Simulation summary

DD-PBE0 on HSE06 geometries gives the point defect Ta_i in c-Si (charge +1, spin 1, about C3v symmetry, nucleus: Si with 4 Si at 2.35 to 2.36 Å, 4.52 Å from the atom with the most spin, mean of 3 alike) (remark: the ground state is unsure; sensitive to the k-mesh) a site spin magnetisation (Voronoi-cell integration) of 0.006 electrons. r2SCAN on HSE06 geometries gives Au on Si's site in α-quartz SiO2 in P3221 (charge 0, spin 1/2, about C1 symmetry, nucleus: Si with 4 O at 1.60 to 1.65 Å, 1.65 Å from the atom with the most spin) a site spin magnetisation (Voronoi-cell integration) of -0.003 electrons. PBEsol on HSE06 geometries predicts that the point defect Sc_Hf in baddeleyite-type HfO2 (charge 0, spin 1/2, about C1 symmetry, nucleus: Hf with 7 O at 2.04 to 2.23 Å, 2.23 Å from the atom with the most spin) (remark: a lower, rearranged state exists) has a site spin magnetisation (Voronoi-cell integration) of -0.009 electrons. DD-PBE0 on HSE06 geometries gives P on Si's site next to a vacancy of C in 4H-SiC in P63mc (4H polytype, charge +2, spin 1/2, on the quasi-cubic site of C and the quasi-cubic site of Si, about C3v symmetry, nucleus: Si with 4 C at 1.87 to 1.88 Å, 5.16 Å from the atom with the most spin) a site spin magnetisation (Voronoi-cell integration) of 0.005 electrons. DFT-HSE06 gives the V_Si-H_i complex in zinc-blende SiGe (an ordered alloy, charge -2, spin 1/2, about Cs symmetry, nucleus: Si with 4 Ge at 2.40 Å, 6.22 Å from the atom with the most spin, mean of 2 alike) a site spin magnetisation (Voronoi-cell integration) of 0.008 electrons, a s-orbital spin population in the atom's PAW sphere of 0.001 electrons and a p contribution to the site's PAW-sphere spin magnetisation of 0.003 electrons. PBEsol on HSE06 geometries gives the point defect Fe_Ti in rutile TiO2 (charge 0, spin 2, about D2h symmetry, nucleus: Ti with 6 O at 1.93 to 1.99 Å, 2.9 Å from the atom with the most spin, mean of 2 alike) a site spin magnetisation (Voronoi-cell integration) of 0.024 electrons. DFT-HSE06 predicts that the point defect V_P in ZB InP (charge +2, spin 1/2, about C3v symmetry, nucleus: P with 4 In at 2.51 to 2.59 Å, 2.51 Å from the atom with the most spin, mean of 6 alike) (remark: this charge is never the stable one) has a site spin magnetisation (Voronoi-cell integration) of 0.016 electrons, a p contribution to the site's PAW-sphere spin magnetisation of 0.006 electrons and an atomic d spin population ρ_d (PAW sphere) of 0.001 electrons. r2SCAN on HSE06 geometries gives the V_Hf-V_O complex in HfZrO4 in Pc (polar orthorhombic phase, Hf and Zr in alternate (001) planes, charge -1, spin 1/2, on the O site with 2 Hf and 1 Zr at a mean 2.11 Å, about C1 symmetry, nucleus: Hf with 7 O at 2.06 to 2.25 Å, 3.82 Å from the atom with the most spin) (remark: this charge is never the stable one) a site spin magnetisation (Voronoi-cell integration) of 0.003 electrons.